When K2FeIO6 (Fm-3m) is calculated with r²SCAN, the total magnetic moment per atom is 0.00 μ_B/atom. We ran r²SCAN+rVV10 on CaNTe (P2$_1$/c) and found that its theoretical direct gap E$_g$,dir with spin-orbit coupling included is 1.59 eV.